First-principles data

compound & system & theory & remark & E_vac − E_CBM [eV] \\
\hline
PbAt2 & sheet, two layers, turned 180°, At over Pb & r²SCAN+rVV10+SOC & - & 4.28 \\
Mg2Ga2S5 & 2D sheet, bilayer, 0° twist, S over deeper-lying S & rVV10 & - & 4.64 \\
BSe & 2D sheet & r²SCAN+rVV10 & - & 2.91 \\
Po2Bi2S & sheet, two layers, turned 180°, Po over Po & MS0 & - & 4.36 \\
ordered In0.5Ga0.5Se & 2D sheet & DFT-LDA & doubtful & 4.33 \\
SrH2S2 & 2D sheet, double layer, interlayer rotation 180°, H at the S top site & PBEsol+D3(BJ) & - & 1.42 \\
SnHgSe2 & 2D sheet, parallel bilayer, Se-on-Se stacking & HISS & doubtful & 4.18 \\
Sb2S2Te & 2D sheet, parallel bilayer, S-on-S stacking & r²SCAN+rVV10 & - & 4.85 \\